a single Mo adatom on Mo(110) with Mn in a quarter of its top layer by r2SCAN+rVV10 (remark: this method missed its lab check on metal adatoms; the added element's arrangement is assumed) => adsorption energy from the free atom (negative if bound) -4.452 eV
a single Rh adatom on Rh(111) with In in a quarter of its top layer by DFT-PBEsol (remark: the same calculation in r2SCAN+rVV10 missed its lab check on metal adatoms; the added element's arrangement is assumed) => adsorption energy from the free atom (negative if bound) -5.004 eV
single Ru adatom on the Ta(110) surface whose outermost layer is one-quarter Sn by DFT-PBEsol (remark: the same calculation in r2SCAN+rVV10 missed its lab check on metal adatoms; the added element's arrangement is assumed) => adsorption energy from the free atom (negative if bound) -7.158 eV
single Ni adatom on monolayer MoS2 under 1.5% of biaxial tension by rev-vdW-DF2 (remark: the same calculation in r2SCAN+rVV10 missed its lab check on metal adatoms; the program warned about an electronic state) => adsorption energy from the free atom (negative if bound) -3.483 eV
single Cu adatom on the Ru(0001) surface whose outermost layer is one-quarter Ti by r2SCAN+rVV10 (remark: this method missed its lab check on metal adatoms; the added element's arrangement is assumed) => adsorption energy from the free atom (negative if bound) -3.863 eV
single Ru adatom on the Cu(111) surface whose outermost layer is one-quarter Pd by DFT-PBEsol (remark: the same calculation in r2SCAN+rVV10 missed its lab check on metal adatoms; the added element's arrangement is assumed) => adsorption energy from the free atom (negative if bound) -3.889 eV
single Mo atom adsorbed on the Ir(111) surface at a biaxial tensile strain of 3% by r2SCAN+rVV10 (remark: this method missed its lab check on metal adatoms; the program warned about an electronic state) => adsorption energy from the free atom (negative if bound) -5.416 eV
single niobium adatom on the clean tantalum-terminated (0001) surface of θ-TaN by rev-vdW-DF2 (remark: the same calculation in r2SCAN+rVV10 missed its lab check on metal adatoms) => adsorption energy from the free atom (negative if bound) -6.338 eV
a single Au adatom on Pt(111) by r2SCAN+rVV10 (remark: this method missed its lab check on metal adatoms; the program warned about an electronic state) => adsorption energy from the free atom (negative if bound) -3.359 eV
individual Al ad-atom on Al(111) whose topmost layer has one in four atoms replaced by Zn by DFT-PBEsol (remark: the same calculation in r2SCAN+rVV10 missed its lab check on metal adatoms; the added element's arrangement is assumed) => adsorption energy from the free atom (negative if bound) -3.007 eV
individual Pd atom on the (0001) surface of Co by r2SCAN+rVV10 (remark: this method missed its lab check on metal adatoms) => adsorption energy from the free atom (negative if bound) -3.890 eV
isolated Cu adatom on Cu-doped W(110) (25% substitution in the first layer) by r2SCAN+rVV10 (remark: this method missed its lab check on metal adatoms; the added element's arrangement is assumed) => adsorption energy from the free atom (negative if bound) -4.046 eV